Computed values

[r2SCAN meta-GGA] Pb4SnSe2Te3 (C2/m) (remark: doubtful): hole mass (harmonic mean over directions) = 0.110 m_e
[DFT (PBEsol)] SrSbAsO6 (P312) (remark: doubtful): hole mass (harmonic mean over directions) = 4.158 m_e
[DFT-LDA] SnZrSe4 (Cmc2_1): hole mass (harmonic mean over directions) = 0.476 m_e
[rev-vdW-DF2] Sr4SeSI4 (C2/m): hole mass (harmonic mean over directions) = 0.674 m_e, shear modulus (Hill average) = 9.99 GPa, Young's modulus (Hill average) = 25.41 GPa, highest zone-centre vibration of the computed cell = 197.8 cm⁻¹, energy of mixing from Sr2SI2 and Sr2SeI2 in the P-3m1 structure = 2.103 meV/atom, Poisson's ratio (Hill average) = 0.272
[HSE06 hybrid DFT] Mn2HfMg3N6 (C2/m) (remark: not the ground state): hole mass (harmonic mean over directions) = 0.643 m_e, largest spin moment on one atom = 3.151 μB
[rVV10] Bi2MgF12 (P-1) (remark: doubtful): hole mass (harmonic mean over directions) = 4.511 m_e
[r2SCAN meta-GGA] Ca2SrBaSb2O (I4mm): hole mass (harmonic mean over directions) = 0.266 m_e
[r2SCAN meta-GGA] Rb4Cs4Te3Se (I4mm) (remark: doubtful): hole mass (harmonic mean over directions) = 3.536 m_e
[optPBE-vdW] IrPTe (P2_1/c): hole mass (harmonic mean over directions) = 0.378 m_e, shear modulus (Hill average) = 83.02 GPa, Young's modulus (Hill average) = 206.5 GPa, Poisson's ratio (Hill average) = 0.244, longitudinal speed of sound in a polycrystal = 5.024 km/s
[DFT (PBEsol)] α-lanthanum disulphide: hole mass (harmonic mean over directions) = 0.431 m_e
[DFT (PBEsol)] Pb2HgS2I2 (C2/m) (remark: doubtful): hole mass (harmonic mean over directions) = 1.162 m_e
[r2SCAN+D3(BJ)] 1T-HfSe2 (P-3m1), sheet, 2 layers: hole mass (harmonic mean over directions) = 0.199 m_e
[LDA (VWN)] SrLi2AsH (Cmcm): hole mass (harmonic mean over directions) = 0.383 m_e
[r2SCAN meta-GGA] rhombohedral lanthanum gallium oxide (R-3c) (remark: doubtful): hole mass (harmonic mean over directions) = 1.309 m_e
[DFT (PBEsol)] IrCdRbCl6 (P312) (remark: doubtful): hole mass (harmonic mean over directions) = 2.664 m_e
[DFT-LDA] AgCuSb2S4 (Pmn2_1): hole mass (harmonic mean over directions) = 0.856 m_e